Simulation summary

Rb$_{2}$Ni$_{3}$S$_{4}$ in No. 69, temperature: 600, doping: 21
functional: DFT (r2SCAN)
N$_{v}$*K* (n-type, n = 10²¹ cm⁻³, T = 600 K): 2.4
best-to-worst-axis S²σ ratio at 600 K, at the electron concentration that maximises the best-axis S²σ: 1.6
complexity factor N$_{v}$*K* for p-type doping of 10²¹ carriers/cm³ at 600 K: 0.4
p-type PF_best/PF_worst at 600 K and the optimal doping for the best axis: 37.3